Simulation summary

Formula & Space group & Case & Functional & Enthalpy of formation [eV/atom] & measured \\
\hline
elpasolite GdNaRb2F6 & - & - & DFT (PBE) & -3.27 & - \\
PdFr2Br2Cl2 & #65 & - & r²SCAN+rVV10 & -1.48 & - \\
Rh2CaO4 & #62 & - & r2SCAN meta-GGA & -1.67 & - \\
CrRbBr3 & #14 & - & r²SCAN+rVV10 & -1.42 & - \\
Hg4CuNi & #123 & - & r2SCAN meta-GGA & 0.08 & - \\
Ta2O3I4 & #214 & - & r2SCAN meta-GGA & -1.68 & - \\
Ni2Ca5B4N6 & #5 & without spin polarization & DFT (PBE) & -0.98 & - \\
RuCaSi & #129 & - & r2SCAN meta-GGA & -0.72 & - \\
CuEuP & #194 & - & r2SCAN meta-GGA & -1.03 & - \\
InAm & #123 & - & r2SCAN meta-GGA & -0.46 & - \\
In2AgTe3I & #8 & - & r²SCAN+rVV10 & -0.39 & - \\
Sn2KAs2 & #194 & - & r2SCAN meta-GGA & -0.30 & - \\
BaAl2O7B2 & #155 & - & r2SCAN meta-GGA & -3.06 & - \\
CoF4 & #87 & - & r²SCAN+U & -1.64 & - \\
Rb5IO6 & Cm & - & r2SCAN meta-GGA & -1.30 & - \\
Heusler Rh2CuSn & Fm-3m & - & r2SCAN meta-GGA & -0.36 & - \\
AgAcO2 & R-3m & - & r2SCAN meta-GGA & -2.32 & - \\
Au4SrCs2 & #55 & - & DFT (PBE) & -0.35 & - \\
sulvanite-type TaCu3Se4 & #215 & - & r²SCAN+rVV10 & -0.57 & - \\
AgCsI3 & #139 & - & r2SCAN meta-GGA & -0.86 & - \\
CoSe & P4/nmm & - & DFT (PBEsol) & -0.29 & CoSe (P63/mmc): formation enthalpy -14.6 kcal/mol (298 K) \\
CuNa2O3 & #2 & without spin polarization & r2SCAN meta-GGA & -1.14 & - \\
MoFe2Na2O5 & #12 & - & r²SCAN+U & -1.72 & - \\
Ni4CuO8 & #8 & - & r²SCAN+U & -0.81 & - \\
V2As & #139 & - & r2SCAN meta-GGA & -0.55 & - \\
WCsO2N & #57 & - & r2SCAN meta-GGA & -1.78 & - \\
Cr2SiB2 & P63/mmc & - & r2SCAN meta-GGA & -0.12 & - \\
WTa2Te & #129 & - & DFT (PBE) & -0.12 & - \\
TiRaO3 & #63 & - & r²SCANh & -3.29 & - \\
inverse perovskite BaLiH3 & - & - & DFT (PBE) & -0.53 & - \\
Ru2Ba3O7 & #139 & - & r2SCAN meta-GGA & -2.19 & - \\
CoSbO4 & #65 & - & r²SCAN+U & -1.42 & - \\